{"compound": "HfTa2Nb", "space_group": "Immm", "method": "r2SCAN meta-GGA", "5d-projected electron count per Hf site in the occupied bands": 3.0, "occupied Hf 5d band centre relative to EF [eV]": -1.63, "5d-projected electron count per Ta site in the occupied bands": 4.0, "occupied Ta 5d band centre relative to EF [eV]": -1.56, "4d-projected electron count per Nb site in the occupied bands": 4.4, "occupied Nb 4d band centre relative to EF [eV]": -1.54}
{"compound": "C14H12O4S", "space_group": "Cc", "method": "r²SCAN+rVV10", "3p-projected electron count per S site in the occupied bands": 1.5, "S 3p-band center vs. VBM (occupied states) [eV]": -7.29}
{"compound": "VCo2Zn", "space_group": "Fm-3m", "method": "r2SCAN meta-GGA", "3d-projected electron count per V site in the occupied bands": 4.1, "occupied V 3d band centre relative to EF [eV]": -2.48, "3d-projected electron count per Co site in the occupied bands": 7.9, "occupied Co 3d band centre relative to EF [eV]": -2.57, "3d-projected electron count per Zn site in the occupied bands": 9.9, "occupied Zn 3d band centre relative to EF [eV]": -7.49}
{"compound": "ScRhGe", "space_group": "Pnma", "method": "r2SCAN meta-GGA", "4p-projected electron count per Ge site in the occupied bands": 3.1, "occupied Ge 4p band centre relative to EF [eV]": -3.40}
{"compound": "Gd(SO4)(OH)", "space_group": "P2_1/c", "method": "r2SCAN meta-GGA", "5d-projected electron count per Gd site in the occupied bands": 1.1, "Gd 5d-band center vs. VBM (occupied states) [eV]": -3.40, "4f-projected electron count per Gd site in the occupied bands": 7.0, "Gd 4f-band center vs. VBM (occupied states) [eV]": -2.42, "1s-projected electron count per H site in the occupied bands": 0.3, "H 1s-band center vs. VBM (occupied states) [eV]": -4.75}
{"compound": "LaInSnGe", "space_group": "Pmmm", "method": "r2SCAN meta-GGA", "5p-projected electron count per In site in the occupied bands": 1.7, "occupied In 5p band centre relative to EF [eV]": -3.18, "5s-projected electron count per Sn site in the occupied bands": 1.4, "occupied Sn 5s band centre relative to EF [eV]": -7.06, "5p-projected electron count per Sn site in the occupied bands": 2.4, "occupied Sn 5p band centre relative to EF [eV]": -2.65}
{"compound": "Ba10MgMn6O24F2", "space_group": "P1", "method": "r²SCAN+U", "2p-projected electron count per F site in the occupied bands": 5.8, "F 2p-band center vs. VBM (occupied states) [eV]": -4.53}
{"compound": "BaRhBiSb", "space_group": "Cmcm", "method": "r²SCAN+rVV10", "6p-projected electron count per Bi site in the occupied bands": 3.4, "occupied Bi 6p band centre relative to EF [eV]": -3.08, "5s-projected electron count per Sb site in the occupied bands": 1.7, "occupied Sb 5s band centre relative to EF [eV]": -9.39, "5p-projected electron count per Sb site in the occupied bands": 3.8, "occupied Sb 5p band centre relative to EF [eV]": -2.72}
{"compound": "CeFe2GeO6", "space_group": "C2/m", "method": "r²SCAN+U", "4s-projected electron count per Ge site in the occupied bands": 0.6, "Ge 4s-band center vs. VBM (occupied states) [eV]": -8.25, "4p-projected electron count per Ge site in the occupied bands": 0.9, "Ge 4p-band center vs. VBM (occupied states) [eV]": -5.46, "2p-projected electron count per O site in the occupied bands": 4.9, "O 2p-band center vs. VBM (occupied states) [eV]": -3.37}
{"compound": "Ba2LuCu3O6", "space_group": "P4/mmm", "method": "r²SCAN+U", "5p-projected electron count per Ba site in the occupied bands": 5.9, "Ba 5p-band center vs. VBM (occupied states) [eV]": -11.44, "5d-projected electron count per Lu site in the occupied bands": 1.2, "Lu 5d-band center vs. VBM (occupied states) [eV]": -3.82, "4f-projected electron count per Lu site in the occupied bands": 14, "Lu 4f-band center vs. VBM (occupied states) [eV]": -3.03}
{"compound": "Sr2In2Ge3", "space_group": "C2/m", "method": "r2SCAN meta-GGA", "4p-projected electron count per Ge site in the occupied bands": 3.3, "occupied Ge 4p band centre relative to EF [eV]": -1.92}
{"compound": "YPt2Cu", "space_group": "P4/mmm", "method": "r2SCAN meta-GGA", "4d-projected electron count per Y site in the occupied bands": 2.2, "occupied Y 4d band centre relative to EF [eV]": -3.93, "5d-projected electron count per Pt site in the occupied bands": 9.0, "occupied Pt 5d band centre relative to EF [eV]": -3.70, "3d-projected electron count per Cu site in the occupied bands": 9.7, "occupied Cu 3d band centre relative to EF [eV]": -3.16}
{"compound": "La3IrIn5", "space_group": "P-62m", "method": "r2SCAN meta-GGA", "5d-projected electron count per La site in the occupied bands": 2.1, "occupied La 5d band centre relative to EF [eV]": -1.88, "4f-projected electron count per La site in the occupied bands": 0.1, "occupied La 4f band centre relative to EF [eV]": -1.48, "5d-projected electron count per Ir site in the occupied bands": 8.0, "occupied Ir 5d band centre relative to EF [eV]": -2.30}
{"compound": "La2Au3ZnGe4", "space_group": "P-4m2", "method": "r2SCAN meta-GGA", "5d-projected electron count per La site in the occupied bands": 2.2, "occupied La 5d band centre relative to EF [eV]": -2.83, "4f-projected electron count per La site in the occupied bands": 0.2, "occupied La 4f band centre relative to EF [eV]": -1.86, "5d-projected electron count per Au site in the occupied bands": 9.5, "occupied Au 5d band centre relative to EF [eV]": -5.57}
{"compound": "K2Pa2USe6", "space_group": "C2/m", "method": "r²SCAN+rVV10", "5f-projected electron count per U site in the occupied bands": 3.1, "occupied U 5f band centre relative to EF [eV]": -0.78, "4p-projected electron count per Se site in the occupied bands": 4.6, "occupied Se 4p band centre relative to EF [eV]": -3.65}
{"compound": "CeZr2F11", "space_group": "Ibam", "method": "r²SCAN+U", "5d-projected electron count per Ce site in the occupied bands": 0.8, "Ce 5d-band center vs. VBM (occupied states) [eV]": -6.41, "4f-projected electron count per Ce site in the occupied bands": 1.1, "Ce 4f-band center vs. VBM (occupied states) [eV]": -0.24, "4d-projected electron count per Zr site in the occupied bands": 1.4, "Zr 4d-band center vs. VBM (occupied states) [eV]": -6.97}
{"compound": "C13H11BrO5", "space_group": "P-1", "method": "r²SCAN+rVV10", "2p-projected electron count per C site in the occupied bands": 2.6, "C 2p-band center vs. VBM (occupied states) [eV]": -5.34, "1s-projected electron count per H site in the occupied bands": 0.7, "H 1s-band center vs. VBM (occupied states) [eV]": -5.61, "2p-projected electron count per O site in the occupied bands": 4.3, "O 2p-band center vs. VBM (occupied states) [eV]": -4.31}
{"compound": "Ba2PtZrO6", "space_group": "Fm-3m", "method": "r2SCAN meta-GGA", "5p-projected electron count per Ba site in the occupied bands": 5.9, "Ba 5p-band center vs. VBM (occupied states) [eV]": -11.14, "5d-projected electron count per Pt site in the occupied bands": 7.6, "Pt 5d-band center vs. VBM (occupied states) [eV]": -3.84, "4d-projected electron count per Zr site in the occupied bands": 2.0, "Zr 4d-band center vs. VBM (occupied states) [eV]": -3.82}
{"compound": "Ba2YFe3O8", "space_group": "P4/mmm", "method": "r²SCAN+U", "5p-projected electron count per Ba site in the occupied bands": 5.9, "Ba 5p-band center vs. VBM (occupied states) [eV]": -11.44, "4d-projected electron count per Y site in the occupied bands": 1.2, "Y 4d-band center vs. VBM (occupied states) [eV]": -4.21, "3d-projected electron count per Fe site in the occupied bands": 5.7, "Fe 3d-band center vs. VBM (occupied states) [eV]": -6.19}
{"compound": "C9H10N2S2", "space_group": "P-1", "method": "r²SCAN+rVV10", "3p-projected electron count per S site in the occupied bands": 4.0, "S 3p-band center vs. VBM (occupied states) [eV]": -2.17}
{"compound": "Eu2YbNbO6", "space_group": "P2_1/c", "method": "r2SCAN meta-GGA", "5d-projected electron count per Eu site in the occupied bands": 0.9, "Eu 5d-band center vs. VBM (occupied states) [eV]": -5.23, "4f-projected electron count per Eu site in the occupied bands": 6.7, "Eu 4f-band center vs. VBM (occupied states) [eV]": -0.31, "5d-projected electron count per Yb site in the occupied bands": 1.0, "Yb 5d-band center vs. VBM (occupied states) [eV]": -5.39}
{"compound": "MgMnF4", "space_group": "P21/c", "method": "r²SCAN+U", "3d-projected electron count per Mn site in the occupied bands": 5.1, "Mn 3d-band center vs. VBM (occupied states) [eV]": -1.62, "2p-projected electron count per F site in the occupied bands": 5.8, "F 2p-band center vs. VBM (occupied states) [eV]": -4.29}
{"compound": "C15H14N2OS2", "space_group": "P-1", "method": "r²SCAN+rVV10", "2p-projected electron count per C site in the occupied bands": 2.7, "C 2p-band center vs. VBM (occupied states) [eV]": -5.28, "1s-projected electron count per H site in the occupied bands": 0.6, "H 1s-band center vs. VBM (occupied states) [eV]": -6.36, "2p-projected electron count per O site in the occupied bands": 4.6, "O 2p-band center vs. VBM (occupied states) [eV]": -4.25}
{"compound": "CsBiCr2O8", "space_group": "P-3", "method": "r2SCAN meta-GGA", "5p-projected electron count per Cs site in the occupied bands": 6.0, "Cs 5p-band center vs. VBM (occupied states) [eV]": -6.00, "6s-projected electron count per Bi site in the occupied bands": 1.7, "Bi 6s-band center vs. VBM (occupied states) [eV]": -7.60, "6p-projected electron count per Bi site in the occupied bands": 1.1, "Bi 6p-band center vs. VBM (occupied states) [eV]": -4.38}
{"compound": "Ti2WIn", "space_group": "P4/mmm", "method": "r2SCAN meta-GGA", "3d-projected electron count per Ti site in the occupied bands": 2.9, "occupied Ti 3d band centre relative to EF [eV]": -1.61, "5d-projected electron count per W site in the occupied bands": 5.1, "occupied W 5d band centre relative to EF [eV]": -1.85, "5s-projected electron count per In site in the occupied bands": 1.1, "occupied In 5s band centre relative to EF [eV]": -6.20}
{"compound": "C6H10CoO6", "space_group": "C2/c", "method": "r²SCAN+U+rVV10", "2p-projected electron count per O site in the occupied bands": 4.7, "O 2p-band center vs. VBM (occupied states) [eV]": -3.83}
{"compound": "MgNiP", "space_group": "Pnma", "method": "r2SCAN meta-GGA", "3d-projected electron count per Ni site in the occupied bands": 9.0, "occupied Ni 3d band centre relative to EF [eV]": -2.39, "3p-projected electron count per P site in the occupied bands": 4.4, "occupied P 3p band centre relative to EF [eV]": -4.69}
{"compound": "Pd3PtBi2", "space_group": "Immm", "method": "r2SCAN meta-GGA", "4d-projected electron count per Pd site in the occupied bands": 9.4, "occupied Pd 4d band centre relative to EF [eV]": -2.86, "5d-projected electron count per Pt site in the occupied bands": 9.1, "occupied Pt 5d band centre relative to EF [eV]": -3.03, "6s-projected electron count per Bi site in the occupied bands": 1.8, "occupied Bi 6s band centre relative to EF [eV]": -11.09}
{"compound": "LaInGa2", "space_group": "P4/mmm", "method": "r2SCAN meta-GGA", "5p-projected electron count per In site in the occupied bands": 1.7, "occupied In 5p band centre relative to EF [eV]": -2.98, "4s-projected electron count per Ga site in the occupied bands": 1.2, "occupied Ga 4s band centre relative to EF [eV]": -5.56, "4p-projected electron count per Ga site in the occupied bands": 1.8, "occupied Ga 4p band centre relative to EF [eV]": -2.47}
{"compound": "RbCaAlTe3", "space_group": "Cmcm", "method": "r²SCAN+rVV10", "4p-projected electron count per Rb site in the occupied bands": 6.0, "Rb 4p-band center vs. VBM (occupied states) [eV]": -11.11, "3p-projected electron count per Al site in the occupied bands": 1.9, "5s-projected electron count per Te site in the occupied bands": 1.8, "Te 5s-band center vs. VBM (occupied states) [eV]": -10.38, "5p-projected electron count per Te site in the occupied bands": 4.9}
{"compound": "Cu9Ga2Al", "space_group": "P4/mmm", "method": "r2SCAN meta-GGA", "3p-projected electron count per Al site in the occupied bands": 2.7, "occupied Al 3p band centre relative to EF [eV]": -4.17}
{"compound": "Hf2Mn2In", "space_group": "Cmmm", "method": "r2SCAN meta-GGA", "5d-projected electron count per Hf site in the occupied bands": 3.2, "occupied Hf 5d band centre relative to EF [eV]": -2.19, "3d-projected electron count per Mn site in the occupied bands": 5.6, "occupied Mn 3d band centre relative to EF [eV]": -2.87, "5s-projected electron count per In site in the occupied bands": 1.1, "occupied In 5s band centre relative to EF [eV]": -6.28}